Simulation summary

Ti4FePd3 (P4/mmm) by EAM (force field) (remark: without LO-TO splitting) => highest phonon wavenumber at q = 0 (without LO–TO splitting) 268 cm⁻¹
MgBi2O6 (P42/mnm), As substituting for Bi, 1 in 8 by B3LYP+SOC => theoretical widest band gap in the vicinity of the Fermi level 1.253 eV, theoretical energy of the lowest unoccupied state relative to the highest occupied state 1.253 eV; vs expt.: undoped MgBi2O6 (P42/mnm): optical gap = 1.61 eV (diffuse reflectance)
orthorhombic Al$_4$InP$_2$Sb$_3$ (Imm2, #44) by DFT-PBEsol => average volume per atom 26.4 A^3/atom
orthorhombic Ba$_2$AuCu (Pmc2$_1$, #26), V$_{Ba}^{0}$ defect (next to 4 Au and 3 Cu), relative to the pure elements, supercell of 32 atoms by SevenNet-l3i5 (machine-learned potential) => formation energy E$_f$ 1.23 eV
IrGaAl4 (I41/amd), (010) surface, 6.3 Å film by r²SCAN+rVV10+SOC => WF 4.62 eV
trigonal InAlSbAs(11$\bar{2}$0) slab (P3m1, #156), 13.0 Å slab by hybrid DFT (HSE06) => E$_{vac}$ − E$_{CBM}$ 3.89 eV
trigonal In$_2$Al$_4$P$_5$As (P3m1, #156), V$_{Al}^{0}$ defect (site 3 of 4), relative to the pure elements, supercell of 48 atoms by DFT (r2SCAN) => formation energy E$_f$ 4.94 eV
Cu2ZnGeTe3Se (Cm) by PET-MAD-S 1.6 (machine-learned potential) => compression modulus 54 GPa
LaInAl (P31m), neutral Al interstitial, 27-atom cell, from the pure elements by DFT (LDA) (remark: doubtful: it includes the strain energy of another functional's geometry) => formation energy E$_f$ -1.46 eV
L12-ordered CoPt$_3$(1 1 1) slab, 11.1 Å slab by SCAN+rVV10 => WF 5.42 eV
cubic SrTiO3 (Pm-3m), H substituting for O, 1 in 24 by r²SCAN+rVV10 => substitution energy 4.50 eV
orthorhombic Sc$_2$HfPd$_3$Ge$_3$(1 1 0) slab (Amm2, #38), 5.5 Å slab by DFT (r2SCAN) => theoretical band gap E$_g$ 0.00 eV